Computed values

Task: estimate the PBEsol result for RuNi2Si6 (space group I4/mmm) (under 4.5 GPa pressure).
Answer: volume per atom 13.2 Å^3/atom

Task: estimate the r²SCAN result for VTa2C3 (space group P-3m1).
Answer: volume per atom 10.5 Å^3/atom